Calculated properties

compound	system	theory	remark	shortest Hf–O bond length [Å]	longest Hf-O bond distance [Å]	Hf–Cl bond length to the adsorbate [Å]
amorphous HfO2 with 6.7 OH groups/nm²	surface Hf atom (bonded to 6 O, and to Cl of the adsorbate; 1.4 Å below the adsorbate-free surface's top heavy atom) beside intact adsorbed SiMe2Cl2, surface coverage 0.84 nm⁻²	r2SCAN+rVV10	one small patch, and a learned potential made the glass; at best metastable, as a reacted form is lower; a bond of the surface opens	2.02	2.22	2.79